First-principles data

## gas-phase reaction SiH3OC(CF3)(CHC(CF3)(O)) → SiH3OC(CF3)(CHCO) + CF3
a collision-limit estimate on PBE0-D3(BJ) with Lindemann falloff results
remark: not checked against measurements
log10 of an upper bound on the rate constant in s⁻¹ (300 °C, in 100 Pa of N2): -8.6

## CdTe (#216), tensile loading in the [110] direction, uniaxial stress state
RPBE results
remark: the same calculation in r2SCAN missed its lab check
ideal tensile strength (first peak of the true stress): 4.53 GPa

## Li7Sn2 (#65), at the r2SCAN equilibrium geometry, lattice constants ordered c < a < b
HSE06 + Boltzmann transport with a constant mean free path results
remark: the same calculation in r2SCAN missed its lab check; a component's sign depends on the scattering that is assumed; so anisotropic that a polycrystal's value can lie far from the mean
ordinary weak-field Hall coefficient at 295 K (negative if electron-like) (field along a): -13.0 ×10⁻¹⁰ m³/C
ordinary weak-field Hall coefficient at 295 K (negative if electron-like) (field along b): -10.5 ×10⁻¹⁰ m³/C
ordinary weak-field Hall coefficient at 295 K (negative if electron-like) (field along c): -16.5 ×10⁻¹⁰ m³/C
ordinary weak-field Hall coefficient at 295 K (negative if electron-like) (averaged over directions): -13.3 ×10⁻¹⁰ m³/C

## H-terminated Si(111) (one H per surface Si atom), etch step (*Si)GeCl3 + H2O(g) → *SiH + GeCl3(OH)(g) (H2O breaking the last Ge-Si back bond), simulation box with 1.15 nm² in-plane area
HSE06-D3(BJ)//r²SCAN+rVV10 results
remark: not checked against measurements
adsorption energy before reaction (negative if bound): -0.23 eV
reaction energy (from the separated reactants to the separated products): 0.83 eV
reaction energy (from the separated reactants to the adsorbed products, before desorption): 0.40 eV
desorption energy of the gaseous product: 0.42 eV

## isolated Au atom on free-standing monolayer 1H-MoS2 stretched biaxially by 2%, with two closest-spaced S vacancies on opposite faces, at the saddle point for penetration through the sheet
r²SCAN+rVV10 results
remark: the top is a crossing of two electronic states
distance from the sheet's mid-plane: 1.11 Å
Bader charge of Au: -0.45 e
Hirshfeld moment of Au: 0.09 μB
net spin moment: 1 μB
shortest Au-Mo distance: 2.60 Å
deformation energy of the sheet: 3.36 eV

## amorphous InGaZnO_x (In/Ga/Zn molar ratio 1/1/2), O atom (bonded to 1 In and 3 Zn at 1.93 to 2.11 Å), non-defective cell, melt-quench realization 6
HSE06 on r²SCAN geometries results
remark: such values missed their lab check; a learned potential made the glass
quadrupole coupling C_Q of ¹⁷O: -2.71 MHz

## InGaZnO4 (amorphous, low density, 4.75 g/cm³), Ga atom (bonded to 4 O; 3.98 Å from the defect) at an O vacancy (charge +2; the missing O was bonded to 1 In, 1 Ga and 1 Zn; nearest metals In at 2.3 Å, Zn at 2.4 Å, Ga at 2.7 Å, Zn at 2.9 Å and Zn at 3.5 Å)
r2SCAN results
remark: not checked against measurements; a learned potential made the glass; includes a lasting rearrangement of the glass; without the cell's charged background, about 0.2 eV higher per unit of positive charge; with the core hole its sign may differ
initial-state Ga 1s binding-energy shift (relative to its element's mean in the defect-free film): -0.11 eV
initial-state Ga 1s binding-energy shift (relative to the same atom without the defect): 0.10 eV

## Co(CO)3(NO) on α-cristobalite SiO2(101) with 4.9 single silanols per nm², molecular adsorption, coverage 0.61 nm⁻²
r²SCAN+rVV10 results
deformation energy of the surface: 0.03 eV
deformation energy of the adsorbate: 0.01 eV
interaction energy of the deformed adsorbate and surface: -0.57 eV
nonlocal dispersion term of the adsorption energy: -0.32 eV